Simulation summary

Compound; System; Functional; Remark; Result
TaBr₅* scission to TaBr₄* + Br* on Al-terminated Al₃Ta (110) precovered by 7.2 Br nm⁻²; surface cell area 1.4 nm²; harmonic transition-state theory on optB88-vdW//rev-vdW-DF2; "the same calculation in rev-vdW-DF2 missed its lab check on clean surfaces' barriers; the surface itself rearranges; the layer has a lower arrangement that the search missed; the layer rearranges into a higher form than its reference, and a lower one may exist; may include a further rebuilding of the surface; only an estimate, as no saddle converged; may be too fast, as any rise to the separated fragments isn't counted"; "log10 of the forward rate constant in s⁻¹ at 200 °C 1.9; log10 of the forward rate constant in s⁻¹ at 300 °C 3.8; log10 of the forward rate constant in s⁻¹ at 400 °C 5.1"
reaction HCl* → Cl* + H* on Si-terminated MnP-type RhSi(011) (axes b < a < c) precovered with 8.8 Cl per nm²; surface cell area 1.58 nm²; harmonic transition-state theory on rev-vdW-DF2; "this method missed its lab check on clean surfaces' barriers; the saddle has no imaginary mode on a rigid slab"; "log10 of the forward rate constant in s⁻¹ at 200 °C 7.8; log10 of the forward rate constant in s⁻¹ at 300 °C 8.6; log10 of the forward rate constant in s⁻¹ at 400 °C 9.2; 300 °C reverse rate constant per site at unit coverages, log10(k/s⁻¹) 3.3"
bond-breaking step CH₃OH* → CH₂OH* + hydrogen adatom on molybdenum (110) with a preadsorbed N(CH₃)₂ density of 4.5 nm⁻²; surface cell area 1.12 nm²; harmonic transition-state theory on optB88-vdW//rev-vdW-DF2; "the same calculation in rev-vdW-DF2 missed its lab check on clean surfaces' barriers; the layer rearranges into a higher form than its reference, and a lower one may exist"; "log10 of the forward rate constant in s⁻¹ at 200 °C 6.4; log10 of the forward rate constant in s⁻¹ at 300 °C 7.4; log10 of the forward rate constant in s⁻¹ at 400 °C 8.0; 300 °C reverse rate constant per site at unit coverages, log10(k/s⁻¹) 5.0; log10 of the unblocked reaction probability per gas-surface encounter at 300 °C (no blocking by the layer) -5.3"
elementary step CH₂CHCH₂O* + O* → CH₂CHCHO* + OH* on Ni(111); -; harmonic transition-state theory on rev-vdW-DF2; this method missed its lab check on barriers; "lg(kf/s⁻¹) at 200 °C, site-normalised, unit coverages 2.0; lg(kf/s⁻¹) at 300 °C, site-normalised, unit coverages 3.9; lg(kf/s⁻¹) at 400 °C, site-normalised, unit coverages 5.3; 300 °C reverse rate constant per site at unit coverages, log10(k/s⁻¹) 1.4"
elementary step CH₃CH₂OH* → CH₃CH₂O* + H* on F-covered Rh(111) with 9.9 preadsorbed F atoms per nm²; surface cell area 1.01 nm²; harmonic transition-state theory on rev-vdW-DF2; "this method missed its lab check on clean surfaces' barriers; the barrier may be too high, as the path starts above the reactants' lowest state"; "log10 of the forward rate constant in s⁻¹ at 200 °C -6.7; log10 of the forward rate constant in s⁻¹ at 300 °C -3.2; log10 of the forward rate constant in s⁻¹ at 400 °C -0.6; 300 °C reverse rate constant per site at unit coverages, log10(k/s⁻¹) 3.0; log10 of the unblocked reaction probability per gas-surface encounter at 300 °C (no blocking by the layer) -6.3"
decomposition of CH₃CHCH₂* to CH₂CHCH₂* + H* over Al/Co-terminated CoAl(110) in the presence of coadsorbed AlCl (6.6 nm⁻²); surface cell area 0.91 nm²; harmonic transition-state theory on optB88-vdW//rev-vdW-DF2; "the same calculation in rev-vdW-DF2 missed its lab check on clean surfaces' barriers; the layer rearranges into a higher form than its reference, and a lower one may exist"; "log10 of the forward rate constant in s⁻¹ at 200 °C -1.5; log10 of the forward rate constant in s⁻¹ at 300 °C 1.0; log10 of the forward rate constant in s⁻¹ at 400 °C 2.8; log10 of the unblocked reaction probability per gas-surface encounter at 300 °C (no blocking by the layer) -14.3"
elementary step RuHCl(CO)₃* + H* → RuCl(CO)₃* + H₂* on Al/Ru-terminated RuAl(110); -; harmonic transition-state theory on optB88-vdW//rev-vdW-DF2; "the same calculation in rev-vdW-DF2 missed its lab check on barriers; only an estimate, as no saddle converged"; "lg(kf/s⁻¹) at 200 °C, site-normalised, unit coverages 1.6; lg(kf/s⁻¹) at 300 °C, site-normalised, unit coverages 3.9; lg(kf/s⁻¹) at 400 °C, site-normalised, unit coverages 5.5; 300 °C reverse rate constant per site at unit coverages, log10(k/s⁻¹) 2.8"
reaction Ir(CH2CHCHCH2)(Cp)* + O* → Ir(CH2CHCHCH2)* + cyclo[CH(O)CHCHCHCH]* on Ir(211) precovered with 7.7 O per nm²; surface cell area 1.82 nm²; harmonic transition-state theory on rev-vdW-DF2; "this method missed its lab check on clean surfaces' barriers; the path's real top is probably higher; only an estimate, as no saddle converged; may be too fast, as any rise to the separated fragments isn't counted"; "lg(kf/s⁻¹) at 200 °C, site-normalised, unit coverages -17.9; lg(kf/s⁻¹) at 300 °C, site-normalised, unit coverages -12.4; lg(kf/s⁻¹) at 400 °C, site-normalised, unit coverages -8.5"
reaction MoH(Cp)* → Mo(Cp)* + H* on Si-terminated Mo5Si3(110); -; harmonic transition-state theory on RPBE//rev-vdW-DF2; -; "log10 of the forward rate constant in s⁻¹ at 200 °C 12.5; log10 of the forward rate constant in s⁻¹ at 300 °C 12.7; log10 of the forward rate constant in s⁻¹ at 400 °C 12.7; 300 °C reverse rate constant per site at unit coverages, log10(k/s⁻¹) 11.6"
TiI₄* dissociation to TiI₃* + I* on the (111) face of Si-terminated C54 TiSi₂ carrying 5.9 I per nm²; surface cell area 1.36 nm²; harmonic transition-state theory on RPBE//rev-vdW-DF2; "the layer has a lower arrangement that the search missed; the surface itself rearranges; only an estimate, as no saddle converged; may be too fast, as any rise to the separated fragments isn't counted; the reactant is unbound in this method, so this means little"; "log10 of the forward rate constant in s⁻¹ at 200 °C -33.8; log10 of the forward rate constant in s⁻¹ at 300 °C -25.9; log10 of the forward rate constant in s⁻¹ at 400 °C -20.3"
surface reaction Al(CH₃CH(CH₂)CH₃)2(ads) + Ti(CH₃)Cl₃(ads) → Al(CH₃CH(CH₂)CH₃)2Cl(ads) + Ti(CH₃)Cl₂(ads) on Al-terminated Al₃Ti(110); -; harmonic transition-state theory on RPBE//rev-vdW-DF2; only an estimate, as no saddle converged; "lg(kf/s⁻¹) at 200 °C, site-normalised, unit coverages 5.2; lg(kf/s⁻¹) at 300 °C, site-normalised, unit coverages 6.5; lg(kf/s⁻¹) at 400 °C, site-normalised, unit coverages 7.4; 300 °C reverse rate constant per site at unit coverages, log10(k/s⁻¹) 10.1"
cyclo[C(CH₂CH₃)(SiCl₂)CHCHCHCH]* → cyclo[C(CH₂CH₃)(SiCl)CHCHCHCH]* + Cl* on Co/Si-terminated CoSi₂(110); -; harmonic transition-state theory on r2SCAN+rVV10//rev-vdW-DF2; the same calculation in rev-vdW-DF2 missed its lab check on barriers; "log10 of the forward rate constant in s⁻¹ at 200 °C 9.4; log10 of the forward rate constant in s⁻¹ at 300 °C 10.0; log10 of the forward rate constant in s⁻¹ at 400 °C 10.5; 300 °C reverse rate constant per site at unit coverages, log10(k/s⁻¹) 9.6"
MoCl₅* scission to MoCl₄* + Cl* on Si-terminated Mo₃Si (110) precovered by 7.4 Cl nm⁻²; surface cell area 1.35 nm²; harmonic transition-state theory on r2SCAN+rVV10//rev-vdW-DF2; "the same calculation in rev-vdW-DF2 missed its lab check on clean surfaces' barriers; the layer rearranges into a higher form than its reference, and a lower one may exist; may be too fast, as any rise to the separated fragments isn't counted"; "log10 of the forward rate constant in s⁻¹ at 200 °C -3.0; log10 of the forward rate constant in s⁻¹ at 300 °C -0.8; log10 of the forward rate constant in s⁻¹ at 400 °C 0.8; log10 of the unblocked reaction probability per gas-surface encounter at 300 °C (no blocking by the layer) -7.8"
reaction Ni(CH2CHCH2)(Cp)* → Ni(Cp)* + CH2CHCH2* on Ni/Si-terminated NiSi(111) precovered with 1.9 (Cp) per nm²; surface cell area 1.54 nm²; harmonic transition-state theory on r2SCAN+rVV10//rev-vdW-DF2; "the same calculation in rev-vdW-DF2 missed its lab check on clean surfaces' barriers; DFT didn't follow the whole path; may be too fast, as any rise to the separated fragments isn't counted"; "log10 of the forward rate constant in s⁻¹ at 200 °C 9.3; log10 of the forward rate constant in s⁻¹ at 300 °C 10.0; log10 of the forward rate constant in s⁻¹ at 400 °C 10.5; log10 of the unblocked reaction probability per gas-surface encounter at 300 °C (no blocking by the layer) 0.0"
the reaction cyclo[C(CH3)(SiI3)CHCHCHCH]* → (MeCp)* + SiI3* on Si-terminated ZrSi2(021) (axes c < a < b); -; harmonic transition-state theory on RPBE//rev-vdW-DF2; the reactant is unbound in this method, so this means little; "log10 of the forward rate constant in s⁻¹ at 200 °C 4.3; log10 of the forward rate constant in s⁻¹ at 300 °C 6.1; log10 of the forward rate constant in s⁻¹ at 400 °C 7.3"
HfSi(210) surface step from NH₂* + O* to NH* + OH* (reaction on the Si-terminated slab, bulk cell b < c < a); -; harmonic transition-state theory on r2SCAN+rVV10//rev-vdW-DF2; the same calculation in rev-vdW-DF2 missed its lab check on barriers; "lg(kf/s⁻¹) at 200 °C, site-normalised, unit coverages -0.1; lg(kf/s⁻¹) at 300 °C, site-normalised, unit coverages 2.2; lg(kf/s⁻¹) at 400 °C, site-normalised, unit coverages 3.7; 300 °C reverse rate constant per site at unit coverages, log10(k/s⁻¹) 2.6"